First-principles data

Compound & Case & Functional & Remark & Result \\
\hline
amorphous 1:1:2 indium-gallium-zinc oxide & O atom (bonded to 4 Zn; 2.90 Å from the defect) at an O vacancy holding one H (charge +1; as H on metal; the missing O was bonded to 1 In, 1 Ga and 2 Zn; nearest metals Zn at 2.0 Å, Zn at 2.0 Å, In at 2.2 Å, Ga at 2.5 Å and Zn at 3.4 Å) & LAK on r2SCAN geometries & such values missed their lab check; a learned potential made the glass & quadrupole coupling C_Q of ¹⁷O 2.81 MHz \\
bare Mo(110) & surface Mo atom (bonded to H and 10 Mo; level with the adsorbate-free surface's top heavy atom; one of 2 alike) beside reacted SiH3(NiPr2) (split into C6H16NSi (on Mo) and H (on Mo)), coverage 0.89 per nm² & PBEsol ΔSCF on r2SCAN+rVV10 geometries & its lab check passed, but had no case like this; other products may be lower & core-level Mo 3d5/2 binding energy (from the Fermi level, calibrated to one measured line) 227.70 eV; core-level Mo 3d5/2 binding-energy shift (relative to the substrate's own line) -0.20 eV \\
monoclinic hafnium oxide & Co at the Hf position (CoHf), spin magnetic moments of 3 and 2 μB in charge states +2 and +1, respectively, metastable in charge state +2 & DFT (r2SCAN) & the same atoms are lower as another defect; the spin is unsure; one charge would lose its carrier to a band & mass-weighted displacement ΔQ between the charge states (+2/+1) 2.25 amu^½ Å; largest displacement of an atom between the charge states (+2/+1) 0.13 Å \\
gaseous PtBr⁺ & triplet, cation of: platinum monobromide & PBE0-D3(BJ)//ωB97X-D3(BJ) & the singlet is spin-contaminated, so the true gap is probably about twice this & electronic energy of the singlet relative to the triplet 0.11 eV \\
pristine anatase TiO$_2$(101) & reaction Ti* + SiF4(g) → [1 Si in Ti's place]* + TiF4(g) at a top Ti atom (originally bonded to 5 O), 1.55 nm² supercell & HSE06-D3(BJ)//r2SCAN+rVV10 & not checked against measurements & reaction energy of the conversion 1.40 eV \\
Mg at the coincidence interface of Mo(110) with Ru(0001) & most stable site, one solute atom per 1.05 nm², matched at 15:16 surface cells, rotated by 24.7°, Ru strained by 3% and 0.9% & DFT (r2SCAN) & an idealized interface, with no sites tried inside the Ru & shortest Mg-Ru distance from the solute 2.50 Å; shortest Mg-Mo distance from the solute 2.71 Å; Bader charge of the Mg solute 1.55 e; Voronoi volume of the Mg solute 16.6 Å³ \\
gas-phase reaction Ag(hfac)(N2) → Ag(hfac) + N2 & hfac: hexafluoroacetylacetonato & a collision-limit estimate on r2SCAN-D4//PBE0-D3(BJ) & not checked against measurements & log10 of an upper bound on the high-pressure rate constant in s⁻¹ (200 °C) 10.4; log10 of an upper bound on the high-pressure rate constant in s⁻¹ (300 °C) 11.5; log10 of an upper bound on the high-pressure rate constant in s⁻¹ (400 °C) 12.2 \\
single adatom of Ru on Cu(111) with one quarter of its top-layer sites taken by Si & - & RPBE & not checked against measurements; a lower site may have been missed; functionals disagree on its spin; the added element's arrangement is assumed & hopping diffusion barrier in the easiest direction 1.347 eV; barrier for exchange with a surface atom 0.812 eV \\
Cl on O's site in amorphous In-Ga oxide (In:Ga = 1:5) & at an O site originally bonded to Ga at 1.87 Å, Ga at 1.89 Å, In at 2.13 Å, Fermi level at the conduction band minimum, against ½Cl2 and ½O2 & DD-PBE0 & a learned potential made the glass; not checked against measurements; one site in one model; includes a lasting rearrangement of the glass & formation energy (charge +1) 2.87 eV; formation energy (charge -1) 2.57 eV \\
B in place of one Si atom in the top plane of the Si-terminated TaSi2(10-12) surface & - & BEEF-vdW on rescaled rev-vdW-DF2 geometries & the same calculation in rev-vdW-DF2 missed its lab check on pure metals & substitution energy (B taken from gaseous BH3 minus 3/2 H2, Si returned to solid Si) 0.37 eV; segregation energy (from the like site 4.2 Å deep, negative if this site is favored) -0.25 eV \\
monolayer MoTe$_2$ with an adsorbed Ir_3 cluster & lowest-energy geometry found, no chemical reaction with the support & r2SCAN+rVV10 & this method missed its lab check; rests on an intact structure that is metastable against reacting with the surface & binding energy per atom against isolated adatoms (positive if bound) 0.85 eV; energy to detach one atom as an isolated adatom 2.16 eV; energy per atom relative to the bulk metal 3.29 eV; binding energy per atom against free atoms (positive if bound) 4.29 eV \\
freestanding Hf$_{0.5}$Zr$_{0.5}$O$_2$ membrane with (010) faces and 6 cation layers, derived from the monoclinic P21/c polymorph & cations ordered in alternating Hf and Zr planes, 1 H$_2$O per surface, in-plane cell area 27 Å² & LDA on r2SCAN+rVV10 geometries & not checked against measurements; sensitive to the arrangement of H & magnitude of the difference between its faces' vacuum levels 0.22 eV \\
the reaction CH2NH* → CH2N* + H* on Al-terminated Al3Ti(110) & - & r2SCAN+rVV10//rev-vdW-DF2 & the same calculation in rev-vdW-DF2 missed its lab check & activation barrier from the adsorbed reactant 0.81 eV; energy of the transition state relative to the gas-phase reactant -0.86 eV \\
clean AlAs(110) surface & reaction CBr4(g) → CBr3* + Br* (dissociative adsorption; CBr3 goes to the As atom and Br to the Al atom) at two bonded surface atoms (bare Al and bare As), 1.36 nm² supercell & RPBE//r2SCAN+rVV10 & not checked against measurements & adsorption energy before reaction (negative if bound) 0.31 eV; reaction energy (from the separated reactants to the product) -1.31 eV \\
gaseous Ti(OMe)4(C2H4) & - & PBE0-D3(BJ) & - & dipole moment 1.26 D; HOMO energy -7.53 eV; computed HOMO-LUMO gap 6.83 eV; zero-point energy 573.6 kJ/mol; standard entropy at 298 K 631 J/(mol K); harmonic wavenumber of the strongest infrared band 1192 cm-1 \\
fluorinated rutile SnO2(110), with 4.7 terminal F and 4.7 bridging F per nm², after replacing 3.1 O per nm² by 2 F each & removal of one surface atom as SnF4(g), 1.29 nm² cell & RPBE//r2SCAN+rVV10 & not checked against measurements; a rebuilt layer, which a real surface needn't reach; an upper bound; sensitive to the slab's thickness & removal energy (at the easiest site found, with any ligands taken from the surface) -0.28 eV \\